Task: estimate the HSE result for an yttrium–oxygen divacancy in cubic Y2O3.
Answer: metastable transition level above valence band (+1/0) 1.19 eV, metastable transition level below conduction band (+1/0) 4.47 eV, metastable transition level above valence band (0/-1) 1.32 eV and metastable transition level below conduction band (0/-1) 4.34 eV

Task: estimate the HSE result for nitrogen on the oxygen site complexed with nitrogen on the oxygen site in sinoite (Si2N2O).
Answer: metastable transition level above valence band (0/-1) 2.75 eV, metastable transition level below conduction band (0/-1) 3.85 eV, metastable transition level above valence band (-1/-2) 2.69 eV and metastable transition level below conduction band (-1/-2) 3.92 eV

Task: estimate the PBE0 result for a scandium-for-aluminum substitution complexed with a carbon-for-nitrogen substitution in AlN.
Answer: metastable transition level above valence band (+1/0) 0.87 eV

Task: estimate the r²SCAN result for a phosphorus vacancy in GaP (remark: v_P can rearrange into a lower defect).
Answer: metastable transition level above valence band (+3/+2) -0.07 eV, metastable transition level above valence band (+2/+1) -0.16 eV, metastable transition level above valence band (+1/0) 0.98 eV, metastable transition level above valence band (0/-1) 0.77 eV and metastable transition level above valence band (-1/-2) 1.75 eV